First-principles data

elemental silicon, Sb_Si-Siᵢ pair, charge 0, spin 1/2, about Cs symmetry, nucleus: Si with 4 Si at 2.33 to 2.36 Å, 5.25 Å from the atom with the most spin, mean of 2 alike by r2SCAN on HSE06 geometries => Voronoi spin population of the atom 0.015 electrons